DFT results

Calculations on a neutral O monovacancy (site 2 of 2) in Sr2AlNbO6 (space group I4/m) (40-atom simulation cell, with respect to the elemental phases) with r2SCAN meta-GGA (remark: doubtful: it includes the strain energy of another functional's geometry) yield a formation energy of 6.96 eV.
With TM, we obtain for a neutral Pd antisite on the Pt site in Sc5PtPd2 (space group Fmmm) (32-atom simulation cell, with respect to the elemental phases) (remark: doubtful: it includes the strain energy of another functional's geometry) a formation energy of 0.88 eV.
With r2SCAN meta-GGA, we obtain for a neutral Sb-on-Ag antisite in RbK3Ag2Sb2 (space group Pm) (32-atom cell, from the pure elements) (remark: doubtful) a formation energy of 0.63 eV.
Calculations on a neutral Co vacancy in ScCo2C (space group P6222) (36-atom cell, from the pure elements) with SevenNet-0 (machine-learned potential) yield a formation energy of 0.73 eV.
Calculations on a neutral Cu monovacancy in a sheet of CuSO4 (24-atom simulation cell, with respect to the elemental phases) with GGA-PBEsol yield a formation energy of 1.34 eV.
With AM05, we obtain for a neutral Hf monovacancy in a sheet of Hf2ZrTiTe8 (36-atom simulation cell, with respect to the elemental phases) (remark: doubtful: it includes the strain energy of another functional's geometry) a formation energy of 4.42 eV.
With mBEEF, we obtain for a neutral Sb monovacancy (6-fold site) in kagome KV3Sb5 (27-atom simulation cell, with respect to the elemental phases) (remark: doubtful: it includes the strain energy of another functional's geometry) a formation energy of 3.26 eV.
Calculations on a neutral Al vacancy (site 1 of 5) in ZnGa3Al12 (space group P4/mmm) (32-atom cell, from the pure elements) with optPBE-vdW (remark: doubtful: it includes the strain energy of another functional's geometry) yield a formation energy of -0.04 eV.